{"formula": "amorphous InGaZnO4 (cooled at 270 K/ps)", "case": "O atom (bonded to 1 In and 2 Ga; 3.75 Å from the defect) at an O vacancy holding one H (charge -1; as H on metal; the missing O was bonded to 2 In and 1 Ga; nearest metals Ga at 1.6 Å, In at 2.1 Å, In at 2.7 Å, Ga at 3.5 Å and Ga at 3.6 Å)", "xc": "DFT (r2SCAN)", "remark": "not checked against measurements; a learned potential made the glass; it may ionize in a larger cell; metals trap two of the electrons, and in HSE06 such forms are almost never as stable as charge +1; without the cell's charged background, about 0.2 eV higher per unit of positive charge; with the core hole its sign may differ", "initial-state O 1s binding-energy shift (relative to its element's mean in the defect-free film) [eV]": 0.78, "initial-state O 1s binding-energy shift (relative to the same atom without the defect) [eV]": -0.14}